formula, space group, system, functional, net spin moment of the cell [μB], largest spin moment on one atom [μB]
tin platinum sulfide SnPt₄S₁₀, P1̄, "iron substitutional on platinum (Fe_Pt) (site 2 of 2), substituted fraction x = 1/8", r²SCAN+rVV10, 2, 2.141
wakefieldite (VYO₄), -, "chromium substitutional on vanadium (Cr_V), substituted fraction x = 1/8", r²SCAN+rVV10, 1, 0.832